Computed values

Formula, Symmetry, Case, Method, Remark, Result, measured
H3Nb2Se6Ta, Cm, "Cm site ordering, fraction of unlike pairs = 33%", r2SCAN+D3(BJ), -, relative energy taking the Cm atomic ordering with 67% unlike-species pairs as zero 0.387 meV/atom, -
Sb2Sc3Te, C2/m, C2/m atomic arrangement, r2SCAN, -, E_f -1.22 eV per atom, -
Ga4Ge2La2Rh, I4/mmm, -, PBEsol, -, second-order elastic constant C33 169.9 GPa; second-order elastic constant C44 42.19 GPa; Poisson's ratio νH in the Hill approximation 0.255; polycrystalline longitudinal sound velocity 4.548 km s⁻¹; polycrystalline shear wave velocity 2.607 km s⁻¹; elastic Debye temperature θD 314.6 K, -
indium monobismuthide (InBi), P-6m2, uniaxial strain ε = -2% along [0001], PBEsol, "doubtful: the k-mesh, or the interpolation on it, may be too coarse", D(E) averaged from about 0.2 eV below to about 0.2 eV above EF 0.546 states/eV per atom, -
LiS2Tm, R-3m, -, PET-OMat-S (machine-learned potential), -, bulk modulus K 50 GPa, -
HgPb2Te5Zn2, R3m, -, r2SCAN, -, effective mass of electrons 0.45 m_0, -
BiGaHK, P3m1, -, PET-OMat-S (machine-learned potential), -, lowest optical-branch frequency at the BZ center (negative for an imaginary mode) 79.85 cm⁻¹, -
thorium disulphide (ThS2), P4/nmm, -, PBEsol, -, mass density 7.439 g/cc; mean distance to the closest neighbouring atom 2.789 Å; lattice parameter along the a axis 4.275 Å; c-axis length 7.235 Å; ⟨d⟩ from the Th site to its 9 NNs 2.945 Å, ThS2 (Pnma): density = 7.3 g/cm³ (pycnometry)